Simulation summary

1. Si: the Si(001) surface with 2 P and 2 H added, structure 4b534b: PBEsol ΔE vs. initial structure 0.46 eV
2. HfO2: monoclinic HfO2 with 2 Ti and 2 H added, and 2 Hf removed, structure 7fe108: PBEsol ΔE vs. initial structure -0.52 eV